Simulation summary

[TPSS] ScZrRuCo (space group P4mm), +2.4% biaxial strain in the (100) plane: density of states within about 0.2 eV of the Fermi level = 0.447 states/eV per atom, mean Fermi velocity = 3.281 10⁵ m/s
[r2SCAN] Ba2SrCa (space group F-43m): lattice constant a = 9.651 Å, density = 2.974 g/cm³, mean distance to the nearest neighbour = 4.179 Å
[SevenNet-l3i5 (machine-learned potential)] RhAg5 (space group P4/mmm): shear modulus (Hill average) = 29.88 GPa, Young's modulus (Hill average) = 82.83 GPa, elastic constant C11 = 177.8 GPa, elastic constant C12 = 83.01 GPa, elastic constant C13 = 105.9 GPa, elastic constant C33 = 144.3 GPa
[PBEsol+DMFT] Fe5Ir (space group Cmmm): largest lasting moment of a d shell in the paramagnet = 2.233 μB, largest instantaneous moment of a d shell = 2.591 μB
[MACE-MPA-0 (machine-learned potential)] WNbRuCu (space group P2/m) (remark: without LO-TO splitting): top optical phonon = 227 cm⁻¹
[optB88-vdW] RbBiS2 (space group R3m): energy of formation = -1.05 eV per atom
[r2SCAN] Al3PAsSb (space group C222) (remark: without LO-TO splitting): top optical phonon = 406 cm⁻¹
[r2SCAN] Mg3CdS3Se (space group Cm): lattice constant a = 15.03 Å, lattice constant b = 4.111 Å, lattice constant c = 7.096 Å, density = 3.092 g/cm³, mean distance to the nearest neighbour = 2.476 Å, β of the conventional cell = 118.0 °
[PET-OMat-S (machine-learned potential)] KCaBr3 (space group Cmcm): volume = 33.8 Å³ per atom
[DD-PBE0+SOC] NaBaAgSnS4 (space group I-4): calculated band gap = 2.55 eV
[r2SCAN] AcCuOTe (space group P4/nmm), +1% biaxial strain in the (001) plane: lattice constant a = 4.334 Å, lattice constant c = 9.369 Å, density = 8.195 g/cm³, mean distance to the nearest neighbour = 2.579 Å, shortest distance from Te to its first shell of neighbours = 2.664 Å, longest distance from Te to its first shell of neighbours = 2.664 Å
[r2SCAN] In6GaSb7 (space group R3m): energy of formation = -0.23 eV per atom